First-principles data

With r2SCAN, we obtain for substitutional sulfur on the bromine site (S_Br) in a sheet of RhBr3 (on 1 of 24 sublattice sites) (remark: doubtful) an E_vac − E_CBM of 5.43 eV.
Calculations on substitutional sulfur on the chlorine site (S_Cl) in a sheet of ordered In0.5Al0.5Cl3 (on 1 of 24 sublattice sites) with r2SCAN (remark: doubtful) yield an E_vac − E_CBM of 6.30 eV.
Calculations on the (010) surface plane of Be2ZnSe3 (space group Cc) (16.9 Å thick) with PBEsol yield an E_vac − E_CBM of 3.49 eV.
Calculations on the (100) surface plane of RbKMgH4 (space group I4mm) (8.1 Å thick) with sX-LDA yield an E_vac − E_CBM of 0.89 eV.
Calculations on the (110) surface plane of Cu2SiS3 (space group Cmc21) (16.3 Å thick) with LDA yield an E_vac − E_CBM of 4.01 eV.
With HSE06, we obtain for the (001) surface plane of Bi3GaO6 (space group P21/c) (12.2 Å thick) (remark: doubtful: the cells may differ in a second way, such as a distortion that only some of them made, so their differences needn't come from the stated change) an E_vac − E_CBM of 2.23 eV.
With HSE06, we obtain for the (11-20) surface plane of ordered Cs0.5K0.5ZnAs (space group P-3m1) (10.5 Å thick) an E_vac − E_CBM of 2.33 eV.
Calculations on the (001) surface plane of CdAs2 (space group P21/c) (4.1 Å thick) with HSE06 yield an E_vac − E_CBM of 4.38 eV.